TPSS predicts that orthorhombic titanium(II) selenide (space group Pnma) has a D(E) averaged from about 0.4 eV below to about 0.4 eV above EF of 0.621 states/eV per atom.
HISS predicts that Cu4AlGaS6 (space group Cm) has a calculated VBM–CBM gap of 0.0 eV.